We ran r2SCAN on a (011̄8) slab of rhombohedral TaAgO₃ (R3̄c) and found that its surface energy is 1.00 J/m2.
When orthorhombic InMg₂SbN₄ (Pmn2₁) is calculated with r2SCANh, the volume is 13.8 Å³/atom.
When orthorhombic IrBa₃O₅ (Immm) is calculated with r2SCAN, the magnetic moment is 0.00 μB/atom.
When a (101) slab of marcasite-type OsTe₂ is calculated with r2SCAN, the ionization potential is 4.77 eV.
When monoclinic ScBiCa₂O₆ (P2₁/c) is calculated with r2SCAN, the density is 5.56 g/cm³, the energy above competing phases is -25 meV/atom and the cohesive energy is 5.44 eV/atom.
We ran r2SCANh on monoclinic HfCu₂Ba₂S₅ (C2/m) and found that its formation energy is -1.71 eV/atom.
When tetragonal HgMg₂Se₃ (P4̄m2) is calculated with HSE06, the theoretical least direct gap is 1.53 eV.
When cubic GaNi₂Mg₃ (Fd3̄m) is calculated with r2SCAN, the formation energy is -0.30 eV/atom.